methyl-terminated amorphous SiO₂ with residual OH (2.8 Si-CH₃ and 1.4 OH per nm²), a model of SiOCH, reaction [CH3O3S]* + Ru(tmm)(CO)3 → [CH3O3S]Ru(tmm)(CO)2* + CO (Ru(tmm)(CO)3 = tricarbonyl(trimethylenemethane)ruthenium) at a full inhibitor layer of methanesulfonic acid (bound by MeSO3H + OH* → CH3SO3* + H2O; 0.7 per nm²), 1.45 nm² cell by r2SCAN+rVV10 (remark: not checked against measurements; one patch of a glass that a learned potential made; the slab may have a lower form) -> reaction energy from the separated reactants to the adsorbed products 1.17 eV, ΔE_rxn (separated reactants → separated products) 1.24 eV
perovskite SrTiO3 with 1 La for Sr and 1 Na for Sr in 8 formula units, lowest arrangement found, stress-free, space group C2 by DD-PBE0 on r2SCAN+rVV10 geometries (remark: not checked against measurements) -> calculated band gap 3.5 eV
gaseous Zn(NHtBu)2, name: bis(tert-butylamido)zinc by binary-encounter-Bethe (BEB) theory on Hartree-Fock orbitals with an ωB97M-V threshold (remark: not checked against measurements) -> ionization rate constant Kiz for Maxwellian electrons at Te = 2 eV 7.2e-16 m³/s, ionization rate constant Kiz for Maxwellian electrons at Te = 3 eV 5.3e-15 m³/s, ionization rate constant Kiz for Maxwellian electrons at Te = 5 eV 3.4e-14 m³/s, ionization rate constant Kiz for Maxwellian electrons at Te = 10 eV 1.8e-13 m³/s
AlN (wurtzite), Yb content 16.7% of cation sites, stress-free, one quasi-random Al40Yb8N48 cell, uniform polarization reversal through the layered hexagonal structure by r2SCAN+rVV10 -> average relative displacement of anions and cations on polarization reversal 1.142 Å, average dynamical charge per anion along the switching path -2.99 e
reaction Ni(dmap)* + H* → Ni* + Hdmap* on Ni-terminated δ-Ni2Si(100) (axes b < a < c), Hdmap: 1-dimethylamino-2-propanol, dmap: 1-dimethylamino-2-propoxide by harmonic transition-state theory on rev-vdW-DF2 (remark: this method missed its lab check on barriers; the saddle is only one stage's, and another may be higher; DFT didn't follow the whole path) -> log10 of the forward rate constant in s⁻¹ at 200 °C, per site at unit coverages -0.5, log10 of the forward rate constant in s⁻¹ at 300 °C, per site at unit coverages 1.9, log10 of the forward rate constant in s⁻¹ at 400 °C, per site at unit coverages 3.6, log₁₀(k_−1/s⁻¹), reverse step, per site with θ = 1 for each reacting adsorbate, T = 300 °C 5.5
AlN(10-10) with Al-NH₂ and N-H surface groups, one on each top Al and N atom, reaction N-H* + WF6 → N-WF5* + HF (first ligand exchange), 0.93 nm² cell by RPBE//r2SCAN+rVV10 (remark: r2SCAN+rVV10 missed its lab check on barriers; other bonds change too) -> activation energy with respect to the adsorbed reactant 0.71 eV, transition state energy with respect to the isolated reactants 0.82 eV, backward barrier from the adsorbed products 0.99 eV, overall activation energy, largest rise from any state to a later one, with desorption included 0.82 eV
4H-SiC [P6₃mc], Te substitutional on C, 4H polytype, quasi-cubic (k) C site, charge +2, no free-carrier scattering, 1e20 defects/cm³ by PBEsol (partly with r2SCAN force constants) + T-matrix and Boltzmann transport (remark: the same calculation in r2SCAN missed its lab check on dopants that give free carriers; the defect's scattering is probably a little low; from a small supercell, whose images affect the defect strongly) -> κ_lat perpendicular to c at 300 K 137 W/m·K, lattice thermal conductivity along the c axis at 300 K 122 W/m·K
NiSi [Pnma], MnP-type structure, axes b < a < c, in shear on (001) along [010], other stresses relaxed by RPBE (remark: not well converged with the k-mesh, so an early peak may not be real) -> shear stress (true) at 10.5% applied shear strain 6.73 GPa, shear stress (true) at 12.2% applied shear strain 6.44 GPa, shear stress (true) at 14% applied shear strain 6.67 GPa, shear stress (true) at 17.5% applied shear strain 7.45 GPa
gas-phase ligand exchange CoCp(CO)2 + AlH3 → CoH(CO)2 + AlH2Cp by PW6B95-D3(BJ)//ωB97X-D3(BJ) (remark: not checked against measurements) -> enthalpy change of the reaction at 298 K 114.6 kJ mol⁻¹
(10-10) face of wurtzite-phase ZnO, initially adsorbate-free, following hydrogen uptake of 1.5 atoms/nm², removal of one surface atom as H2O(g), 1.34 nm² cell by r2SCAN+rVV10 (remark: not checked against measurements; an upper bound) -> removal energy of the most easily removed site found, with surface species providing any ligands 1.28 eV
Cs single atom on pristine 1T-phase HfS₂ monolayer, free-standing, at the transition state for passing through by r2SCAN+rVV10 (remark: the spin state depends on the k-mesh) -> atomic moment of cesium by Hirshfeld analysis 0.00 μ_B, net spin moment 1 μ_B
Pd on Pt's site in free-standing monolayer 1T-PtSe2 by hybrid DFT (HSE06) (remark: a hybrid suits the metal reservoir poorly; not checked against measurements) -> formation energy when neutral (from fcc Pd and fcc Pt) 0.63 eV
amorphous-phase In₂O₃, In atom (neighbours O at 2.09, 2.12, 2.14, 2.17 and 2.20 Å; nearest metal In at 3.09 Å; 2.15 Å from the defect) at an O vacancy (charge +2; the missing O was bonded to 3 In; nearest metals In at 2.2 Å, In at 2.6 Å, In at 2.7 Å, In at 3.4 Å and In at 3.7 Å) by DFT (r2SCAN) (remark: such values missed their lab check, which had only other elements; a learned potential made the glass; includes a lasting rearrangement of the glass) -> C_Q(¹¹⁵In) 308 MHz, quadrupolar asymmetry parameter ηQ 0.54
anion-substituted WZ Al₀.₇₅Sc₀.₂₅N ([P] = 8.33% of anions), stress-free, one quasi-random Al36Sc12P4N44 cell, single domain by DFT (r2SCAN) (remark: the same calculation in r2SCAN+rVV10 missed its lab check) -> piezoelectric strain coefficient d33 12.2 pm/V, piezoelectric strain coefficient d31 -4.2 pm/V, piezoelectric strain coefficient d15 -2.0 pm/V, effective piezoelectric coefficient d33,f of a clamped film along c 8.53 pm/V
pristine α-Al₂O₃(0001), C atom (bonded to 2 H, N and C; one of 4 alike) of intact adsorbed Zr(NEtMe)4, coverage 0.73 per nm² by r2SCAN on r2SCAN+rVV10 geometries -> ground-state q_Bader(C) 0.37 e, Bader charge on core-ionised C, counting the hole's positive charge -0.75 e, adsorbate's uptake of Bader electrons in response to core ionisation (overstates the charge transfer) 0.12, peak-to-peak variation of the initial-state carbon 1s shift among like atoms 0.14 eV
the gas-phase reaction SiH3Cl → SiH2 + HCl by CCSD(T)//PBE0-D3(BJ) -> reaction enthalpy ΔHr at T = 298 K 309.2 kJ mol⁻¹
the gas-phase dissociative ionization e⁻ + GaMe2(NC4H8) → GaMe2 + NC4H8⁺ (rearranged) + 2 e⁻, ligand: pyrrolidino by PBE0-D3(BJ)//ωB97X-D3(BJ) (remark: not checked against measurements) -> 0 K thermochemical threshold energy 8.50 eV
reaction Al(N(CH3)2)I2* → AlI2* + N(CH3)2* on Al-terminated θ-CuAl2(001) by RPBE//rev-vdW-DF2 (remark: this method puts whole depositions too far uphill) -> reaction energy with each species adsorbed separately 0.21 eV
gaseous diethylselenium (SeEt2), Se atom (bonded to 2 C), isolated molecule by r2SCAN ΔSCF on r2SCAN+rVV10 geometries (remark: its lab check passed, but lacked some of these elements) -> Se 3d5/2 chemical shift referenced to the selenium atom bonded to 2 H in the free H₂Se molecule -1.71 eV, initial-state Se 3d5/2 chemical shift referenced to Se bonded to 2 H atoms in the free H₂Se molecule -0.80 eV, final-state effect on the Se 3d5/2 core-electron binding energy shift from Se bonded to 2 H in gaseous H₂Se -0.91 eV
gas-phase dissociation BMe(NEt2) → B(NEt2) + CH3 by ωB97M-V//ωB97X-D3(BJ) (remark: not checked against measurements) -> dissociation energy at 0 K 2.81 eV
insertion reaction MoOF₄ + SiCl₂ → MoO(SiCl₂F)F₃ in the gas phase by ωB97X-D3(BJ) -> Hirshfeld atomic charge q(Mo) in the product 0.93 e, Hirshfeld atomic charge q(Si) in the product 0.29 e
aqueous-phase Si–O bond scission by H₃PO₄ in the Si model cluster SiH(SiH₃)₂-OH, 3 further explicit waters, etchant at 1 mol/L, direct path with no adduct by B3LYP-D4/C-PCM (remark: this method missed its lab check) -> Gibbs free energy increase at 25 °C between the two points that define the ωB97M-V barrier 61.6 kJ mol⁻¹
an isolated pair of neutral Ne and Ru atoms, lowest electronic state found, relative to the separate atoms by scalar-relativistic PBE0 (remark: not checked against measurements) -> interaction energy ΔE_int at 3 Å 0.051 eV
wurtzite Al0.67Sc0.33N with Y on 4.17% of the cation sites, stress-free, one quasi-random Al30Sc16Y2N48 cell by DFT (r2SCAN) -> longitudinal bulk acoustic wave velocity along the c axis, open circuit 8.51 km/s
amorphous Ga2O3, O atom (bonded to 3 Ga; 3.72 Å from the defect) at interstitial H (charge +1; as a hydroxyl; nearest metals Ga at 2.5 Å, Ga at 2.7 Å, Ga at 2.8 Å, Ga at 2.8 Å and Ga at 2.8 Å) by LAK on r2SCAN geometries (remark: such values missed their lab check; a learned potential made the glass) -> ¹⁷O quadrupole coupling C_Q (eQV_zz/h) 3.26 MHz
Cu(110) at zero adsorbate coverage, etch step SF6(g) → 2 F (each on 2 Cu) + SF4 (on 1 Cu), where the SF4 is held only through its F, with no bond from its S to the surface (SF6 breaking its S-F bond), 1.08 nm² cell by r2SCAN+rVV10 -> zero-point correction to the activation barrier from the adsorbed state -0.12 eV, zero-point contribution to the energy of the transition state above the separated reactants -0.12 eV, ZPVE correction to the adsorption energy before reaction 0 eV, reaction ZPE change, ΔZPE_rxn (product minus separated reactants) -0.15 eV
wurtzite GaN [P6₃mc], P substitutional on N neighboring a P substitutional on N, charge +2, atom: P with 4 Ga at 2.26 to 2.53 Å and 1 P at 2.33 Å, part of the defect by DFT (r2SCAN) -> P Bader charge q (ground state) -0.78 e
reaction Co(acac)3(g) + 2 SiH2I2(g) → CoSi2(s) + 2 CH3CCH(g) + 3 CH2CO(g) + 3 CO(g) + 7/2 H2(g) + 4 HI(g), acac: acetylacetonate by ωB97M(2) with measured sublimation enthalpies and rev-vdW-DF2's formation energy of the solid (remark: the same calculation in ωB97M-V missed its lab check) -> ΔH_298K for the reaction 12.51 eV
hydroxylated monoclinic ZrO2(-111), with 4.5 bridging OH per nm², reaction MoCl5 → MoCl4* + Cl* at a full inhibitor layer of acetylacetone (enol) (bound by Hacac + OH* → C5H7O2* + H2O; 3.0 per nm²), 1.33 nm² cell by optB88-vdW//r2SCAN+rVV10 (remark: not checked against measurements; an unconfirmed saddle) -> TS energy relative to separated reactants 0.34 eV, transition-state energy difference between the inhibited and uninhibited surfaces (inhibited − uninhibited, each at its best site) 3.07 eV
Al₃Sc(243) surface, L12 structure, unreconstructed, vicinal to (111), second lowest-energy edge termination in PBEsol at midway chemical potentials, whose least coordinated atom is Al with 6 neighbours, with 0.33 fewer Sc atoms per period than the crystal and its terraces would have by RPBE on rescaled PBEsol geometries (remark: not checked against measurements) -> surface formation energy (chemical potentials midway between the pure elements' limits) 1.3 J/m2
F_O in low-density a-InGaZnO₄ (5.53 g/cm³), at an O site originally bonded to Zn at 2.07 Å, In at 2.09 Å, In at 2.15 Å, Zn at 2.17 Å by DD-PBE0 (remark: a learned potential made the glass; not checked against measurements; one site in one model; includes a lasting rearrangement of the glass) -> (+1/-1) CTL below the CBM -0.14 eV
aqueous conversion of [CrCl(H2O)4]⁺ (square pyramidal, quintet) to [CrCl(H2O)5]⁺ (octahedral, quintet), balanced by liquid water by ωB97M-V/SMD//B3LYP-D4 with no outer waters (remark: not checked against measurements) -> standard Gibbs energy difference (products − reactants) at 25 °C 1.5 kJ mol⁻¹